1. Cl-passivated Si(001)-2×1, reaction AsH3(g) + Cl* → AsH2* + HCl(g) (exchange with a surface group; the two bonds swap partners) at a surface Si atom, 2.36 nm² cell: transition-state theory on RPBE//r2SCAN+rVV10 (remark: not checked against measurements) log10 of the rate of crossing the barrier in s⁻¹ (from the gas at 1 Torr, per free site, 400 °C) -12.3, log10 of the rate of crossing the barrier in s⁻¹ (from the gas at 1 Torr, per free site, 600 °C) -8.8, log10 of the rate of crossing the barrier in s⁻¹ (from the gas at 1 Torr, per free site, 800 °C) -6.6, log10 of the rate of crossing the barrier in s⁻¹ (from the gas at 1 Torr, per free site, 1000 °C) -5.0
2. α-quartz SiO2(0001) with 9.7 geminal silanols per nm², etch step (*O)Si(OH)3 + H2O(g) → *OH + Si(OH)4(g) (H2O breaking the last Si-O back bond, with a neighbouring group of the surface as the proton's relay; once the site has reacted with 1 H2O), 1.44 nm² cell: transition-state theory on r2SCAN+rVV10 (remark: this method missed its lab check on barriers; a higher saddle may lie on the way) log10 of the rate of crossing the barrier in s⁻¹ (from the gas at 1 Torr, per free site, 25 °C) -16.4, log10 of the rate of crossing the barrier in s⁻¹ (from the gas at 1 Torr, per free site, 250 °C) -9.0, log10 of the rate of crossing the barrier in s⁻¹ (from the gas at 1 Torr, per free site, 600 °C) -5.0, log10 of the rate constant of crossing the barrier in s⁻¹ (from the adsorbed state, 25 °C) -16.1, log10 of the rate constant of crossing the barrier in s⁻¹ (from the adsorbed state, 250 °C) -4.1, log10 of the rate constant of crossing the barrier in s⁻¹ (from the adsorbed state, 600 °C) 2.2